Crystal	Space group	Functional	5d-projected electron count per La site in the occupied bands	La 5d-band center vs. EF (occupied states) [eV]	4f-projected electron count per La site in the occupied bands	La 4f-band center vs. EF (occupied states) [eV]	4s-projected electron count per Ga site in the occupied bands	Ga 4s-band center vs. EF (occupied states) [eV]
LaGaSnGe	Pmmm	DFT-r2SCAN	2.4	-2.88	0.2	-1.36	1.3	-5.50